Calculated properties

With DFT-r2SCAN, we obtain for a-(Al$_2$O$_3$)$_{0.431}$(La$_2$O$_3$)$_{0.198}$(SiO$_2$)$_{0.276}$(Sc$_2$O$_3$)$_{0.095}$ (remark: a learned potential made the glass) a calculated bandgap energy with band tails included of 4.45 eV. Calculations on a-Si$_{0.95}$Al$_{0.05}$O$_{1.802}$N$_{0.115}$ with DFT-HSE06 (remark: a learned potential made the glass) yield a calculated bandgap energy with band tails included of 5.36 eV. Calculations on a-Si$_{0.6}$Al$_{0.4}$O$_{1.179}$N$_{0.414}$ with DFT-HSE06 (remark: a learned potential made the glass) yield a calculated bandgap energy with band tails included of 4.69 eV. Calculations on a-(SiO$_2$)$_{0.901}$(La$_2$O$_3$)$_{0.055}$(Ta$_2$O$_5$)$_{0.044}$ with DFT-HSE06 (remark: a learned potential made the glass) yield a calculated bandgap energy with band tails included of 5.82 eV. With DFT-r2SCAN, we obtain for a-(SiO$_2$)$_{0.691}$(La$_2$O$_3$)$_{0.235}$(MgO)$_{0.074}$ (remark: a learned potential made the glass) a calculated bandgap energy with band tails included of 4.45 eV. Calculations on amorphous silicon lanthanum oxynitride (La/(Si+La) = 0.12, N/(N+O) = 0.2) with DFT-HSE06 (remark: a learned potential made the glass) yield a calculated bandgap energy with band tails included of 4.76 eV. With DFT-HSE06, we obtain for amorphous Si57Al43 oxide (remark: a learned potential made the glass) a calculated bandgap energy with band tails included of 5.78 eV. Calculations on a-(SiO$_2$)$_{0.837}$(Al$_2$O$_3$)$_{0.163}$ with DFT-r2SCAN (remark: a learned potential made the glass) yield a calculated bandgap energy with band tails included of 4.90 eV. Calculations on a-Si$_{0.59}$Ta$_{0.3}$La$_{0.11}$O$_{1.55}$N$_{0.364}$ with DFT-HSE06 (remark: a learned potential made the glass) yield a calculated bandgap energy with band tails included of 3.92 eV. With DFT-HSE06, we obtain for a-(SiO$_2$)$_{0.684}$(Al$_2$O$_3$)$_{0.316}$ (remark: a learned potential made the glass) a calculated bandgap energy with band tails included of 5.79 eV. With DFT-HSE06, we obtain for amorphous Al43Si40La17 oxide (remark: a learned potential made the glass) a calculated bandgap energy with band tails included of 5.75 eV. Calculations on a-(SiO$_2$)$_{0.611}$(Y$_2$O$_3$)$_{0.229}$(La$_2$O$_3$)$_{0.111}$(Sc$_2$O$_3$)$_{0.049}$ with DFT-HSE06 (remark: a learned potential made the glass) yield a calculated bandgap energy with band tails included of 5.63 eV. Calculations on amorphous silicon tantalum aluminum oxynitride (Ta/(Si+Ta+Al) = 0.16, Al/(Si+Ta+Al) = 0.06, N/(N+O) = 0.34) with DFT-r2SCAN (remark: a learned potential made the glass) yield a calculated bandgap energy with band tails included of 2.57 eV. With DFT-HSE06, we obtain for a-Si$_{0.52}$Al$_{0.25}$La$_{0.23}$O$_{1.509}$N$_{0.168}$ (remark: a learned potential made the glass) a calculated bandgap energy with band tails included of 4.97 eV. Calculations on a-Mg$_{0.5}$Si$_{0.5}$O$_{0.814}$N$_{0.458}$ with DFT-HSE06 (remark: a learned potential made the glass) yield a calculated bandgap energy with band tails included of 4.05 eV. With DFT-HSE06, we obtain for amorphous Si64Al36 oxynitride with 37% N (remark: a learned potential made the glass) a calculated bandgap energy with band tails included of 4.52 eV. With DFT-HSE06, we obtain for amorphous Al50La36Si14 oxide (remark: a learned potential made the glass) a calculated bandgap energy with band tails included of 5.52 eV. With DFT-r2SCAN, we obtain for a-(SiO$_2$)$_{0.81}$(Y$_2$O$_3$)$_{0.107}$(Al$_2$O$_3$)$_{0.083}$ (remark: a learned potential made the glass) a calculated bandgap energy with band tails included of 4.74 eV. With DFT-HSE06, we obtain for amorphous Si94Ti6 oxynitride with 37% N (remark: a learned potential made the glass) a calculated bandgap energy with band tails included of 2.96 eV. With DFT-HSE06, we obtain for a-(Al$_2$O$_3$)$_{0.459}$(La$_2$O$_3$)$_{0.376}$(SiO$_2$)$_{0.165}$ (remark: a learned potential made the glass) a calculated bandgap energy with band tails included of 5.31 eV. Calculations on a-(Al$_2$O$_3$)$_{0.286}$(SiO$_2$)$_{0.496}$(La$_2$O$_3$)$_{0.218}$ with DFT-HSE06 (remark: a learned potential made the glass) yield a calculated bandgap energy with band tails included of 5.64 eV. Calculations on a-Al$_{0.61}$Si$_{0.39}$O$_{1.385}$N$_{0.207}$ with DFT-HSE06 (remark: a learned potential made the glass) yield a calculated bandgap energy with band tails included of 4.75 eV. Calculations on a-(Al$_2$O$_3$)$_{0.355}$(SiO$_2$)$_{0.582}$(La$_2$O$_3$)$_{0.064}$ with DFT-HSE06 (remark: a learned potential made the glass) yield a calculated bandgap energy with band tails included of 5.50 eV. With DFT-r2SCAN, we obtain for amorphous La60Si40 oxide (remark: a learned potential made the glass) a calculated bandgap energy with band tails included of 4.40 eV.